Simulation summary

- CH3OH adsorbed on Si-terminated hexagonal MoSi2(10-11): rev-vdW-DF2 (remark: this method missed its lab check on binding energies) adsorption free energy in the harmonic approximation at 200 °C and 10 Pa 0.59 eV, adsorption free energy in the harmonic approximation at 300 °C and 10 Pa 0.83 eV, adsorption free energy in the harmonic approximation at 400 °C and 10 Pa 1.07 eV
- Mo(111) with adsorbed MoOBr: r²SCAN+rVV10//rev-vdW-DF2 (remark: the same calculation in rev-vdW-DF2 missed its lab check on binding energies) adsorption free energy in the harmonic approximation at 200 °C and 10 Pa -5.60 eV, adsorption free energy in the harmonic approximation at 300 °C and 10 Pa -5.31 eV, adsorption free energy in the harmonic approximation at 400 °C and 10 Pa -5.01 eV
- Ru(chd)(CO)3 adsorbed on Ru(0001), chd: 1,3-cyclohexadiene: r²SCAN+rVV10//rev-vdW-DF2 (remark: the same calculation in rev-vdW-DF2 missed its lab check on binding energies) adsorption free energy in the harmonic approximation at 200 °C and 10 Pa -2.79 eV, adsorption free energy in the harmonic approximation at 300 °C and 10 Pa -2.45 eV, adsorption free energy in the harmonic approximation at 400 °C and 10 Pa -2.12 eV
- HiPr-amd adsorbed on Co/Si-terminated CoSi(100), HiPr-amd: N,N'-diisopropylacetamidine: optB88-vdW//rev-vdW-DF2 (remark: the same calculation in rev-vdW-DF2 missed its lab check on binding energies) adsorption free energy in the harmonic approximation at 200 °C and 10 Pa -0.39 eV, adsorption free energy in the harmonic approximation at 300 °C and 10 Pa -0.06 eV, adsorption free energy in the harmonic approximation at 400 °C and 10 Pa 0.27 eV